Calculated properties

formula & symmetry & system & theory & remark & result \\
\hline
amorphous indium gallium zinc oxide with an atomic ratio of In:Ga:Zn = 1:3:6 & - & O atom (bonded to 2 Ga and 1 Zn; 3.34 Å from the defect) at interstitial H (charge -1; as a hydroxyl; nearest metals Zn at 2.4 Å, Zn at 2.5 Å, Ga at 2.8 Å, Ga at 2.9 Å and Zn at 2.9 Å) & HSE06 on r2SCAN geometries & such values missed their lab check; a learned potential made the glass; it may ionize in a larger cell; metals trap two of the electrons, and in HSE06 such forms are almost never as stable as charge +1 & C_Q(¹⁷O) 4.94 MHz \\
Al(Me-amd) adsorbed on Al/Ni-terminated NiAl(110) & - & Me-amd: N,N'-dimethylacetamidinate & optB88-vdW//rev-vdW-DF2 & the same calculation in rev-vdW-DF2 missed its lab check & formation energy relative to Al(s), CH4(g), NH3(g) and H2(g) 2.10 eV \\
B- and P-doped silica glass with B:P:Si = 3:2:14 (simulated as Si28B6P4O75) & - & one CH4 molecule, at the saddle point of the bottleneck found in one amorphous cell, encircled by 5 Si, 2 B and 7 O atoms, centered 1.98 Å from the closest unperturbed network atom, H and O making the closest contact at 2.03 Å & r2SCAN+rVV10 & the glass is a bond-switching model; bonds of the glass change; counted from a lower form of the glass & harmonic vibrational frequency of the guest's 13th highest mode with the glass atoms frozen 330 cm-1; harmonic vibrational frequency of the guest's 14th highest mode with the glass atoms frozen 190 cm-1 \\
a 5-layer stack of BN in Ab Ca Ab Ca Ab stacking & - & sites lettered from the bottom, anions in capitals & rev-vdW-DF2 with spin-orbit coupling & not checked against measurements & valence-band maximum (VBM) at K vs. vacuum above the slab -5.945 eV; layer 1 character of the valence-band maximum (bottom layer = 1) 0.00 %; layer 2 character of the valence-band maximum (bottom layer = 1) 50 %; layer 3 character of the valence-band maximum (bottom layer = 1) 0.00 %; layer 4 character of the valence-band maximum (bottom layer = 1) 50 %; layer 5 character of the valence-band maximum (bottom layer = 1) 0.00 % \\
clean Ge(111)-2x2, adatom model & - & reaction SiH2Cl2(g) → SiHCl2* + H* (dissociative adsorption; SiHCl2 goes to the Ge rest atom and H to the Ge adatom) at an adatom and the nearest rest atom (bare Ge and bare Ge), periodic surface cell, 1.66 nm² & transition-state theory on rev-vdW-DF2//r2SCAN+rVV10 & r2SCAN+rVV10 missed its lab check on barriers & log10 of the reaction rate per free site in s⁻¹ from the gas at 1 Torr and 300 °C -2.1; log10 of the reaction rate per free site in s⁻¹ from the gas at 1 Torr and 400 °C -1.6; log10 of the reaction rate per free site in s⁻¹ from the gas at 1 Torr and 500 °C -1.2; log10(k/s⁻¹) from the adsorbed state at 300 °C 5.8; log10(k/s⁻¹) from the adsorbed state at 400 °C 6.6; log10(k/s⁻¹) from the adsorbed state at 500 °C 7.2 \\
W & Im-3m & Cl trapped at a vacancy, Cl next to 9 W & r2SCAN & not checked against measurements & binding energy E_b between the vacancy and the Cl interstitial (zero-point vibrations omitted, positive if binding is favourable) 7.44 eV; E_b of interstitial Cl to the vacancy (with ZPE, E_b > 0 for attraction) 7.49 eV \\
conversion of surface-bound cyclo[C(CHCH2)CCHCHCH] to cyclo[C(CHCH2)CCCHCH] by O adatoms, with OH* as co-product, on Ru(10-15) & - & - & rev-vdW-DF2 & this method missed its lab check; the barrier may be too low, as DFT didn't follow the whole path & transition-state energy relative to the separately adsorbed reactants 1.70 eV \\
gas-phase Ru(CO)4(PF3) fragmentation yielding Ru(CO)4 and PF3 & - & - & PBE0-D3(BJ)//ωB97X-D3(BJ) & not checked against measurements & bond dissociation energy D_0 1.50 eV \\
gaseous WO2F2 & - & name: difluorodioxotungsten & ωB97M-V//ωB97X-D3(BJ) & - & change in cation energy upon geometry optimization from the neutral structure -0.30 eV; anion relaxation energy (E_relaxed − E_neutral geometry) -1.15 eV \\
bare W(110) versus amorphous Si3N4 with 4.3 NH2 and 4.3 NH per nm² & - & initial uptake of HfI4 after the inhibitor 3-hexyne (100 Pa; a layer with a one-molecule gap in each cell wherever it stays), precursor supplied at 10 Pa & transition-state theory on optB88-vdW//r2SCAN+rVV10 (no better than guessing on published processes) & r2SCAN+rVV10 missed its lab check on sticking probabilities; first steps on ideal surfaces, not a film's selectivity; one patch of a glass that a learned potential made; the limits are for a further step that takes 1 s or no time; the slab has a lower form; this approach missed its lab check on selectivity; uptake on Si3N4 may be too high; uptake on W(110) may be too high & lower limit of log10 of the uptake-rate ratio W(110)/Si3N4 at 350 °C -3.2; log10(uptake rate on W(110) / uptake rate on Si3N4) at 350 °C, upper limit 0.0 \\
amorphous indium gallium zinc oxide with an atomic ratio of In:Ga:Zn = 3:1:2 & - & pristine, quenched model 6 & r2SCAN ΔSCF & such values missed their lab check; a learned potential made the glass & shift of the mean ΔBE (O 1s − In 3d) from its value in crystalline In2O3 -0.05 eV; shift in the mean binding-energy separation (O 1s minus Ga 2p) with respect to crystalline β-Ga2O3 -0.36 eV; shift of the mean ΔBE (O 1s − Zn 2p) from its value in crystalline ZnO -0.39 eV \\
α-cristobalite SiO2(101) with 4.9 F atoms per nm² & - & ligand transfer F* + SiCl(CH3)3 → Cl* + SiF(CH3)3, which hands Cl to a top Si atom (originally bonded to 3 O and 1 F), 1.63 nm^2 surface supercell & transition-state theory on HSE06-D3(BJ)//r2SCAN+rVV10 & r2SCAN+rVV10 missed its lab check on barriers & log10 of the reaction rate per free site (s⁻¹) from the gas at 1 Torr and 150 °C -18.3; log10 of the reaction rate per free site (s⁻¹) from the gas at 1 Torr and 250 °C -14.7; log10 of the reaction rate per free site (s⁻¹) from the gas at 1 Torr and 350 °C -12.3; log10(k/s⁻¹) from the adsorbed state at 150 °C -11.9; log10(k/s⁻¹) from the adsorbed state at 250 °C -7.5; log10(k/s⁻¹) from the adsorbed state at 350 °C -4.5 \\
Si dangling bond back-bonded to two Si and one O near the Al2O3/Si(001) interface & - & 0.6 Å into the Si from interface 2, the lower (001) face of Si against Al2O3, total charge +1, reaction: Si-H → bare Si + H in a nearby bond & HISS + transition-state theory with a kT/h prefactor & one path at one site in one model; the same calculation in HSE06 missed its lab check & zero-point-corrected log10 of the reverse reaction rate in s⁻¹ at 125 °C 4.4; zero-point-corrected log10 of the reverse reaction rate in s⁻¹ at 400 °C 8.1 \\
amorphous HfO2 with 6.7 OH per nm² & - & reaction Hf(NMe2)4 → HfC8H24N4(H)* (in which the surface's O-H bond parts, with what it took from the surface in brackets; Hf(NMe2)4 = tetrakis(dimethylamido)hafnium) at a full inhibitor layer of hexamethyldisilazane (bound by SiMe3(NHSiMe3) + H* → SiC3H9* + SiC3H11N; 2.5 per nm²), 1.19 nm² cell, gas at 10 Pa & transition-state theory on HSE06-D3(BJ)//r2SCAN+rVV10 & not checked against measurements; a product has no bond to the surface, and might desorb; one patch of a glass that a learned potential made; the product can fall back, so it assumes a further step that takes 1 s; with estimated vibrations & log10 of the site-normalized net reaction rate in s⁻¹ at 150 °C, with competing channels neglected -13.9; log10 of the site-normalized net reaction rate in s⁻¹ at 250 °C, with competing channels neglected -15.2; log10 of the site-normalized net reaction rate in s⁻¹ at 350 °C, with competing channels neglected -16.1 \\
wurtzite GaN with Sr on 4.17% of the cation sites and Hf on 4.17% of the cation sites & - & stress-free, one quasi-random Ga44Sr2Hf2N48 cell & LDA & not checked against measurements & a lattice parameter 3.201 angstrom; c-axis lattice constant 5.179 angstrom \\
amorphous indium zinc oxide with an atomic In:Zn ratio of 1:3 & - & Zn atom (bonded to 4 O; 3.94 Å from the defect) at an O vacancy holding one H (charge -1; as H on metal; the missing O was bonded to 1 In and 3 Zn; nearest metals In at 1.4 Å, Zn at 1.8 Å, Zn at 2.1 Å, Zn at 2.7 Å and Zn at 3.3 Å) & r2SCAN & not checked against measurements; a learned potential made the glass; it may ionize in a larger cell; metals trap two of the electrons, and in HSE06 such forms are almost never as stable as charge +1; without the cell's charged background, about 0.2 eV higher per unit of positive charge; with the core hole its sign may differ & Zn 1s binding energy shift in the initial-state approximation, relative to the Zn mean in the pristine film -0.25 eV; initial-state Zn 1s core-level binding energy shift relative to the same atom in the defect-free structure 0.12 eV \\